First-principles data

crystal, symmetry, system, theory, remark, "defect–dislocation binding energy at midgap EF, q = +1 at the core and q = 0 in the bulk, positive for attraction [eV]", "segregation energy to the dislocation for charge state +1, sign chosen so that positive means attraction [eV]"
Si, Fd-3m, "N on Si's site at the Lomer edge dislocation, Burgers vector 1/2⟨110⟩, line along ⟨110⟩, glide plane (001), core structure: 5/7 ring, one defect per 15.4 Å of line", HSE06 on r²SCAN geometries, the same calculation in r2SCAN missed its lab check; the crystal between the cell's cores is strongly sheared, 2.44, 2.57